DFT-r2SCAN predicts that As on Si's site at the Frank partial of vacancy type in Si (Fd-3m) (Burgers vector 1/3⟨111⟩, line along ⟨110⟩, fault plane (111), core structure: 5/7 ring, with every atom fourfold, one defect per 15.4 Å of line) (remark: this method missed its lab check) has a segregation energy to the dislocation with E_F at VBM + 0.15 eV, sign chosen so that positive means attraction of 0.35 eV and a segregation energy to the dislocation with E_F at VBM + 0.54 eV, sign chosen so that positive means attraction of 0.35 eV.